Ti2N [P42/mnm], Cr on Ti's site
functional: PBEsol on r²SCAN geometries
magnetic moment of Cr: 0 μB